Calculated properties

H at the Σ5 (210)[001] symmetric tilt grain boundary in bcc W, 1.11 solute atoms per nm² / RPBE (remark: the same calculation in r2SCAN missed its lab check) / solute segregation energy from its most stable site in bulk W to the most favourable segregation site (negative for exothermic segregation): -0.97 eV
an NbOI2-type monolayer of TaOBrI (Br above, I below), relaxed from a polar start / PBEsol (remark: not checked against measurements; it has no polar well) / VBM energy with the top-side vacuum level set to zero: -5.433 eV / E_CBM − E_vac (top side): -4.571 eV
amorphous HfO2 on monolayer WS2, S vacancy (charge 0; 1.5 Å into the monolayer WS2 from the interface; nearest its centre are W at 2.4 Å, W at 2.4 Å and W at 2.4 Å) in a stack / PBEsol on HSE06+D3(BJ) geometries (remark: atoms' shifts narrowly missed their lab check; one small model of the interface) / initial-state contribution to the defect-induced W 4f binding-energy shift ΔE_B, averaged over 3 atoms at a distance of 2.4 Å from the defect center: 0.01 eV / defect-induced S 2p core-level binding-energy shift without final-state effects, for an individual atom 3.0 Å from the defect centre: 0.01 eV / initial-state contribution to the defect-induced S 2p binding-energy shift ΔE_B, averaged over 5 atoms at a distance of 3.1 Å from the defect center: 0.02 eV / defect-induced S 2p core-level binding-energy shift without final-state effects, for an individual atom 3.2 Å from the defect centre: -0.11 eV / defect-induced O 1s core-level binding-energy shift without final-state effects, for an individual atom 3.3 Å from the defect centre: -0.03 eV / defect-induced O 1s core-level binding-energy shift without final-state effects, for an individual atom 3.7 Å from the defect centre: -0.01 eV
O vacancy with 2 H atoms added near the interface between orthorhombic Hf0.5Zr0.5O2(100) and amorphous SiO2, 0.7 Å beyond interface 1, inside orthorhombic Hf0.5Zr0.5O2 / HISS (remark: one site in one model; a lower state of another sort isn't counted; not checked against measurements) / passivation energy gain relative to 2 free H atoms (positive = bound), for charge +2 both with and without the added atoms: 5.29 eV
amorphous In-Ga-O with In:Ga = 1:2, O atom (bonded to 2 In and 1 Ga; 3.83 Å from the defect) at an O vacancy (charge +2; the missing O was bonded to 2 In and 2 Ga; nearest metals Ga at 2.3 Å, In at 2.4 Å, Ga at 2.4 Å, In at 2.4 Å and Ga at 3.3 Å) / r²SCAN (remark: such values missed their lab check; a learned potential made the glass) / ¹⁷O NMR quadrupolar coupling parameter C_Q: 5.81 MHz / η_Q: 0.22
non-crystalline In–Ga–Zn oxide with [In]:[Ga]:[Zn] = 1:3:6, O atom (bonded to 1 In, 1 Ga and 1 Zn at 1.82 to 2.17 Å), quenched structure 8, no defects / r2SCAN with semicore states (remark: such values missed their lab check; a learned potential made the glass) / ¹⁷O NMR quadrupolar coupling parameter C_Q: 5.39 MHz
bare tetragonal W2N(001), of the β-Mo2N type, ordered monolayer of the thiol C4H10S (R-SH → RS* + ½ H2, R = butyl), 3.64 molecules per nm², 2 per cell / rev-vdW-DF2 (remark: not checked against measurements) / surface work function prior to functionalisation: 4.23 eV
transition state of the gas-phase protolysis SnCl2 + CH3C(O)OH → Sn(CH3C(O)O)Cl + HCl, reaction path with 2S+1 = 1 / ωB97X-D3(BJ) / interatomic distance R(H-Cl) of the incipient bond: 1.31 Å / MBO of the forming H–Cl bond: 0.88
4H-silicon carbide, (Mg_Si–Be_Si) defect complex, both defect sites at hexagonal (h) Si positions, net magnetization 2 μB in charge state 0 and 1 μB in charge state -1, with charge state -1 in a metastable structure / HSE06 (remark: the spin is unsure) / (-/0) defect level above the top of the valence band: 0.72 eV / (-/0) defect level below the bottom of the conduction band: 2.42 eV
amorphous In-Zn-O with In:Zn = 1:3, O atom (neighbours Zn at 1.91 Å (which has 4 O), Zn at 1.93 Å (4 O), Zn at 1.98 Å (4 O), Zn at 1.99 Å (4 O)), melt-quench model no. 7, without defects, 1 eV smearing, energy calibration from the experimental ZnO peak position / LAK with a full core hole on r2SCAN geometries (remark: not checked against measurements; a learned potential made the glass) / O K-edge absorption cross section at the 1st of 3 peaks: 1.08 Mb / O K-edge XAS peak cross-section (peak 2 of 3): 0.87 Mb / oxygen K-edge X-ray absorption cross section at peak 3 of 3: 0.44 Mb
amorphous In-Zn-O with In:Zn = 1:2, Zn atom (bonded to 4 O; 2.73 Å from the defect) at an O vacancy holding one H (charge +1; as H on metal; the missing O was bonded to 2 In and 2 Zn; nearest metals Zn at 1.9 Å, In at 2.1 Å, In at 2.2 Å, Zn at 2.7 Å and Zn at 3.4 Å) / LAK on r2SCAN geometries (remark: such values missed their lab check; a learned potential made the glass; includes a lasting rearrangement of the glass) / ⁶⁷Zn quadrupolar coupling constant C_Q: 27.1 MHz
bare Al(111), O atom (bonded to 3 Al of the surface) of reacted RuO4 (split into O3Ru (on Al) and O (on Al)), coverage 0.91 per nm² / PBEsol ΔSCF on r2SCAN+rVV10 geometries (remark: not checked against measurements; other products may be lower) / O 1s binding energy shift relative to O bonded to Ru in gas-phase RuO4 (work function of the adsorbate-free surface added): -4.08 eV
SiO2 layer on the (1-100) surface of GaN, O atom (bonded to 1 Si at 1.58 Å and 1 Ga at 1.79 Å with an angle of 124°; 4.6 Å from the defect's centre; 0.6 Å into the amorphous SiO2 from the interface) at an O vacancy (charge 0; 1.4 Å into the amorphous SiO2 from the interface) in a stack / HSE06 ΔSCF (remark: atoms' shifts narrowly missed their lab check; one small model of the interface) / ΔE_B(O 1s) relative to the same atom in the defect-free system: -0.08 eV
amorphous Al2O3 with 7.2 OH per nm², N atom (in a molecule with no bond to the surface; bonded to 2 C and Si; accepting an H bond from O) of intact adsorbed SiMe3(NEt2), coverage 0.90 per nm² / HSE06 ΔSCF on r2SCAN+rVV10 geometries (remark: not checked against measurements; one small patch, and a learned potential made the glass; the surface is metastable, as it has a lower form) / core-level N 1s binding-energy shift (relative to N bonded to 2 C and Si in gaseous SiMe3(NEt2)): 0.21 eV
monoclinic gallium oxide, Be_Ga, on Ga bonded to 4 O at 1.84 Å on average, magnetization 2 μB per cell at charge +1 and 1 μB per cell at charge 0 / HISS + one-dimensional multiphonon theory with HSE06 coupling (remark: the same atoms are lower as another defect; the host also self-traps holes; such values missed their lab check badly, and real capture can be far faster) / σ_p (direct multiphonon, 300 K, q = 0): 9.7e-16 cm²
bare amorphous HfO2, ligand transfer O* + CF4 → O-CF3* + F*, which hands F to a top Hf atom (originally bonded to 5 O), 1.19 nm² cell / RPBE//r2SCAN+rVV10 (remark: not checked against measurements; one patch of a glass that a learned potential made) / E_ads of the reactant prior to reaction (more negative = stronger binding): 0.27 eV / energy of reaction, separated reactants to product: -1.02 eV / lowest reaction energy found among the sites, separated reactants to product: -1.90 eV
amorphous In-Zn-O with In:Zn = 1:5, O atom (of a hydroxyl; neighbours Zn at 2.04 Å (which has 4 O), Zn at 2.06 Å (4 O), In at 2.47 Å (6 O); H at 0.989 Å; 0.99 Å from the defect) at interstitial H (charge +1; as a hydroxyl; nearest metals Zn at 2.4 Å, Zn at 2.4 Å, Zn at 2.5 Å, In at 2.7 Å and Zn at 2.7 Å) / r²SCAN (remark: such values missed their lab check; a learned potential made the glass) / ¹⁷O NMR quadrupolar coupling parameter C_Q: -4.06 MHz / η_Q: 0.50
anatase-based superlattice with TiO2 and GeO2 layers parallel to the (100) plane, 3 and 1 cation planes in turn, stress-free, space group Pmma / r2SCAN+rVV10 (remark: not checked against measurements) / ⟨Ti–X⟩ bond length: 1.941 Å / length of the shortest bond to any titanium atom: 1.913 Å / effective coordination number (ECN) of titanium: 6 / max. Ti displacement from ideal site: 0.04 Å / ⟨Ge–X⟩ bond length: 1.900 Å / length of the shortest bond to any germanium atom: 1.885 Å
GaN(0001):Cl (3 Cl per 4 top Ga), ligand transfer Cl* + H(Me2amd) → Me2amd* + HCl (Me2amd = N,N'-dimethylacetamidinate), which hands Me2amd to a top Ga atom (originally bonded to 3 N and 2 Cl), 1.05 nm² surface cell / r2SCAN+rVV10 (remark: the polar slab has an unscreened field) / ΔZPE of adsorption before reaction: 0 eV / reaction ZPE change, ΔZPE_rxn (separated products minus separated reactants): -0.13 eV
a-SiO2 with 4.1 surface OH sites per nm², band of the bend of OH bonded to Si (mixed with the Si-O stretch of OH bonded to Si; motion of the slab's own bonds; the 3rd highest in wavenumber of 3 such; 2 modes per cell) at the reacting site before the step O-H* + SiMe3(NC4H8) → O-SiMe2(NC4H8)* + CH4, cell area 1.5 nm² / r2SCAN+rVV10 (remark: not checked against measurements; one small patch, and a learned potential made the glass) / surface-normal component of the infrared intensity per cell: 81 km/mol
surface reaction Mo(N(CH3)2)4(ads) → Mo(CH3NCH2)(N(CH3)2)3(ads) + H(ads) on Mo(321) at a preadsorbed Si coverage of 5.4 nm⁻², surface cell area 1.67 nm² / RPBE//rev-vdW-DF2 / energy of the activated complex relative to the reactant in the gas phase: 0.99 eV
Ga-on-As substitution close to the Al2O3/In0.5Ga0.5As(110) heterointerface, 0.7 Å into the In0.5Ga0.5As from interface 1, the upper (110) face of In0.5Ga0.5As against Al2O3, at a site bonded to 1 Al + 2 Ga + 1 In / HISS (remark: one site in one model; includes a wider rearrangement of the stack; the same calculation in HSE06 missed its lab check) / Hubbard U of the defect level, U_eff, with q = +1 as the middle charge state: 0.05 eV
reaction Ir(EtCp)(cod)* → Ir(cyclo[C(CHCH3)CHCHCHCH])(cod)* + H* on Ir(211) precovered with 1.1 (EtCp) per nm², 1.82 nm² cell, cod: 1,5-cyclooctadiene / harmonic transition-state theory on optB88-vdW//rev-vdW-DF2 (remark: the same calculation in rev-vdW-DF2 missed its lab check on clean surfaces' barriers; the layer rearranges into a higher form than its reference, and a lower one may exist; an adsorbate's ring lies on the surface, and has nearly left its metal; the search may have missed a lower arrangement of the layer; may be too fast, as any rise to the separated fragments isn't counted) / log10(k_1/s⁻¹), forward step, T = 200 °C: 5.3 / log10(k_1/s⁻¹), forward step, T = 300 °C: 6.7 / log10(k_1/s⁻¹), forward step, T = 400 °C: 7.7
MgO (magnesium oxide) (Fm-3m, no. 225), (Sc_Mg–N_O) defect complex, charge 0, C4v symmetry, local vibrational mode: the only one, mainly a stretch of Sc-N / PBEsol at r2SCAN's lattice (remark: its lab check passed, but had no case like this) / harmonic wavenumber: 732 cm-1
monoclinic zirconia, Pt_Zr, total spin moment of 1 μB in the +1 charge state and 0 μB in the 0 charge state / HISS (remark: such values missed their lab check) / emission FWHM at 0 K for electron capture in charge state +1: 0.52 eV
interstitial H in amorphous In-Si oxide (In:Si = 14:1), 152-atom sample no. 4 / DD-PBE0 (remark: a learned potential made the glass; the activation energy is too high, to judge by measurements on In-Ga-Zn oxides) / migration energy for long-range transport measured from the global-minimum site, charge state +1: 1.09 eV
amorphous TiSi2O6, one NO molecule, at one cell's bottleneck, in a ring of 3 Ti, 4 Si and 7 O atoms, centred 1.97 Å from the nearest atom of the undisturbed glass, closest contact N to O 2.40 Å, at the transition state / r2SCAN+rVV10 (remark: a learned potential made the glass; the search can miss sites where the gas takes an electron or reacts) / harmonic vibrational frequency of the guest's highest mode with the glass atoms frozen: 1960 cm-1 / 2nd largest harmonic wavenumber of the guest species with the host immobilized: 260 cm-1 / 3rd highest guest harmonic frequency in the frozen-host approximation: 230 cm-1 / 4th highest harmonic vibrational wavenumber of the guest in the rigid glass: 180 cm-1 / 5th highest harmonic vibrational wavenumber of the guest in the rigid glass: 140 cm-1
a single Pt adatom on Pd(100) / r2SCAN+rVV10 (remark: this method missed its lab check on metal adatoms; the slab's magnetism may be an artefact) / adatom adsorption energy, E_ads = E(slab+atom) − E(slab) − E(atom): -5.103 eV
Zn2SnO4 (P4122), Pd on Zn's site, on the 4a site with 6 O neighbours at a mean 2.13 Å / r²SCAN (remark: the spin is unsure) / no. of unpaired electrons for defect charge +2: 0.0 / no. of unpaired electrons for defect charge +1: 1 / no. of unpaired electrons for defect charge 0: 0.0 / local magnetic moment on the Pd atom in charge state +1, within its PAW sphere: 0.60 μB
non-crystalline Al3O3N, one triplet O2 molecule / rev-vdW-DF2 on r2SCAN+rVV10 geometries (remark: not checked against measurements; a learned potential made the glass; the search can miss sites where the gas takes an electron or reacts; for the intact gas, which may also react with the glass; may be too low, as a cell with no path isn't counted; in some cells the gas reacts beyond the saddle, or the gas is partly an ion, which semilocal DFT favours, or some of the gas's spin passes to the glass, or another electronic state may be lower, or the barrier is only a lower bound for its path, or a lower path may be missing) / median diffusion barrier over 4 cells (highest point on the lowest-barrier path through the glass, relative to the lowest-energy site): 3.17 eV
silicon (100) surface in the 2×1 reconstruction with one hydrogen atom at each end of every dimer, etch step F2(g) → F (on a further Si and a further Si) + F (on the site's neighbour Si), with the surface's Si-Si parted (the first reaction of F2 near the Si-Si back bond of (*Si)2(*SiH)SiH; biaxially strained by -2%), 1.14 nm² surface cell / HSE06-D3(BJ)//r2SCAN+rVV10 (remark: not checked against measurements) / relative energy of the product (separated reactants = 0): -5.19 eV
normal spinel magnesium aluminate, Ag_i / r²SCAN (remark: the spin is unsure; a lower state may be missing) / local magnetic moment on the Ag atom in charge state +3, within its PAW sphere: 0.74 μB / local magnetic moment on the Ag atom in charge state +2, within its PAW sphere: 0.41 μB